DFT results

Task: estimate the r2SCAN+rVV10 result for C2/c ZnSiO3(110) on R-3m AgScO2(11-20).
Answer: work of separation 1.50 J/m², minimum atom–atom distance between film and substrate 1.96 Å and dipole-induced potential shift at the interface 1.27 eV

Task: estimate the r2SCAN+rVV10 result for Pd$_{2}$Si (11$\bar{2}$1) on a HfH$_{2}$ (101) substrate.
Answer: work of separation 2.53 J/m², minimum atom–atom distance between film and substrate 1.96 Å and contact potential V$_{c}$ 1.32 eV

Q: What does r2SCAN+rVV10 give for ZrN (100) on a BaNb$_{4}$O$_{6}$ (001) substrate?
A: The work of separation is 1.46 J/m², the minimum atom–atom distance between film and substrate is 2.28 Å and the contact potential V$_{c}$ is -1.00 eV.

Q: What does r2SCAN+rVV10 give for the Sb$_{2}$Te$_{2}$Se/Bi$_{2}$Te$_{2}$Se vdW heterojunction?
A: The binding energy E$_{b}$ is 14.8 meV/Å², the interlayer distance is 3.59 Å and the interface dipole (ID) is -0.00324 eV.

Task: estimate the a dielectric-dependent hybrid + spin-orbit coupling result for β-Al$_{x}$In$_{1-x}$GaO$_{3}$ (x = 0.75)/β-Ga$_{2}$O$_{3}$, coherently strained to (001)-oriented β-Al$_{0.75}$Ga$_{1.25}$O$_{3}$.
Answer: conduction-band edge of the second layer above that of the first layer -0.410 eV, calculated bandgap of the first layer 5.61 eV and calculated bandgap of the second layer 5.21 eV

Task: estimate the r2SCAN+rVV10 result for PtTe (0001) on a GaAs (111)B substrate (remark: this method failed a lab check: work of separation).
Answer: work of separation 0.449 J/m²

Q: What does r2SCAN+rVV10 give for NbFeSb (110) on a cubic La$_{2}$O$_{3}$ (110) substrate?
A: The work of separation is 1.80 J/m², the minimum atom–atom distance between film and substrate is 1.99 Å and the dipole-induced potential shift at the interface is 2.93 eV.

Task: estimate the r2SCAN+rVV10 result for Fddd TiSi2(111) on Pnma GeSe(100).
Answer: minimum atom–atom distance between film and substrate 2.38 Å and dipole-induced potential shift at the interface 0.0463 eV

Q: What does HSE06 + spin-orbit coupling give for MgS/ZnSe, coherently strained to (110)-oriented MgS?
A: The conduction-band edge of the second layer above that of the first layer is -0.594 eV, the valence-band edge of the first layer above that of the second layer is -1.62 eV, the calculated bandgap of the first layer is 4.54 eV and the calculated bandgap of the second layer is 2.32 eV.

Q: What does r2SCAN+rVV10 with HSE06 band edges give for MgNb$_{2}$O$_{6}$ (100) covered by Re (10$\bar{1}$1) (remark: this method failed a lab check: a barrier's change between two metals on one substrate)?
A: The n-type SBH is 1.63 eV and the p-type SBH is 3.55 eV.

Task: estimate the HSE06 + spin-orbit coupling result for Zn0.4375Cd0.5625Se/Zn0.4375Cd0.3125Mg0.25S0.125Se0.875 on InP(001).
Answer: conduction-band edge of the second layer above that of the first layer 0.317 eV, valence-band edge of the first layer above that of the second layer 0.225 eV, calculated bandgap of the first layer 1.68 eV and calculated bandgap of the second layer 2.23 eV

Task: estimate the r2SCAN+rVV10 result for the In (101)/scheelite-structured PbWO$_{4}$ (001) interface (remark: this method failed a lab check: a work of adhesion's change between two substrates).
Answer: work of separation 0.410 J/m², work of adhesion (lesser of the work of separation and twice the metal surface energy) 0.405 J/m² and Young contact angle θ$_{Y}$ 102 °

Task: estimate the r2SCAN+rVV10 result for Pm-3m KZnF3(100) on F-43m GaSb(100).
Answer: work of separation 0.575 J/m², minimum atom–atom distance between film and substrate 1.97 Å and dipole-induced potential shift at the interface -0.387 eV

Task: estimate the r2SCAN+rVV10 result for Pm-3m RbCaF3(110) on Pnma YScO3(100).
Answer: work of separation 1.29 J/m², minimum atom–atom distance between film and substrate 2.06 Å and dipole-induced potential shift at the interface -0.941 eV

Task: estimate the r2SCAN+rVV10 result for Sc$_{4}$SbTe$_{4}$ [C2/m, no. 12].
Answer: net spin moment 0.00 μ_B/atom

Q: What does r2SCAN+rVV10 give for the Mo (110)/rock salt-structured VC (001) interface?
A: The work of separation is 4.23 J/m², the work of adhesion (lesser of the work of separation and twice the metal surface energy) is 4.23 J/m², the Young contact angle θ$_{Y}$ is 75.3 ° and the interfacial distance is 1.46 Å.

Task: estimate the r2SCAN with HSE06 band edges result for Rh$_{2}$Si deposited on InAs (001) (remark: this method failed a lab check: a barrier's change between two contacts on one III–V crystal; this method failed a lab check: a barrier's change between two nitrides or other such compounds on Si or Ge).
Answer: n-type SBH -0.265 eV and p-type SBH 0.514 eV

Task: estimate the r2SCAN+rVV10 with HSE06 band edges result for Fm-3m RbCl(100) on Ia-3 Lu2O3(100).
Answer: valence-band edge of the film above that of the substrate -1.17 eV and conduction-band edge of the film above that of the substrate -0.596 eV

Task: estimate the r2SCAN+rVV10 result for Hf$_{3}$AlN (001) on a CaMg$_{2}$Bi$_{2}$ (0001) substrate.
Answer: minimum atom–atom distance between film and substrate 2.16 Å and dipole-induced potential shift at the interface 0.667 eV

Q: What does r2SCAN+rVV10 with HSE06 band edges give for Ca$_{4}$Bi$_{2}$O (001)/SrTe (100)?
A: The valence-band edge of the film above that of the substrate is 1.38 eV and the conduction-band edge of the film above that of the substrate is 0.109 eV.

Q: What does DFT (r2SCAN) give for Sc deposited on SiGe (110)?
A: The interface energy per unit area is -2.76 J/m².

Q: What does r2SCAN+rVV10 with HSE06 band edges give for K$_{2}$Te (111) covered by Sn (100) (remark: this method failed a lab check: a barrier's change between two metals on one substrate)?
A: The n-type SBH is 1.16 eV and the p-type SBH is 1.63 eV.

Q: What does r2SCAN+rVV10 give for P4/nmm TaMoN(001) on I-42d ZnGeP2(110)?
A: The minimum atom–atom distance between film and substrate is 2.67 Å and the dipole-induced potential shift at the interface is -2.74 eV.

Task: estimate the HSE06 + spin-orbit coupling result for InAs/In$_{x}$Ga$_{1-x}$Sb (x = 0.1875), coherently strained to (110)-oriented GaSb.
Answer: conduction-band edge of the second layer above that of the first layer 0.875 eV, valence-band edge of the first layer above that of the second layer -0.677 eV, calculated bandgap of the first layer 0.253 eV and calculated bandgap of the second layer 0.452 eV

Task: estimate the r2SCAN+rVV10 with HSE06 band edges result for the Rh (111)/rock salt-structured SrO (001) interface.
Answer: n-type SBH 2.46 eV

Task: estimate the r2SCAN+rVV10 with HSE06 band edges result for F-43m SiC(100) on P-4m2 InGaAs2(100) [zincblende (110)].
Answer: valence-band edge of the film above that of the substrate -1.35 eV and conduction-band edge of the film above that of the substrate 0.315 eV

Q: What does r2SCAN+rVV10 give for Im-3m Na(100) on Fm-3m ScB12(100)?
A: The work of separation is 1.33 J/m², the minimum atom–atom distance between film and substrate is 2.47 Å and the contact potential V$_{c}$ is -2.42 eV.

Task: estimate the r2SCAN+rVV10 result for F-43m GaAs(110) on Pm-3m BaSnO3(100), fit 3.
Answer: work of separation 1.01 J/m², minimum atom–atom distance between film and substrate 1.89 Å and dipole-induced potential shift at the interface 0.825 eV

Q: What does r2SCAN+rVV10 give for the WSeTe/MoSeS vdW heterojunction?
A: The binding energy E$_{b}$ is 18.1 meV/Å², the interlayer distance is 3.63 Å and the interface dipole (ID) is -0.177 eV.

Task: estimate the r2SCAN with HSE06 band edges result for SrTi on amorphous ZrO2 (remark: a learned potential made the glass; doubtful).
Answer: p-type SBH 4.36 eV

Q: What does r2SCAN+rVV10 give for Cu (111) on a Ti$_{3}$InN (100) substrate?
A: The work of separation is 2.90 J/m², the minimum atom–atom distance between film and substrate is 2.16 Å and the contact potential V$_{c}$ is 1.35 eV.

Task: estimate the r2SCAN+rVV10 result for ZnF$_{2}$ (100) on a trigonal Si$_{3}$N$_{4}$ (10$\bar{1}$0) substrate.
Answer: work of separation 3.59 J/m², minimum atom–atom distance between film and substrate 1.62 Å and dipole-induced potential shift at the interface -1.44 eV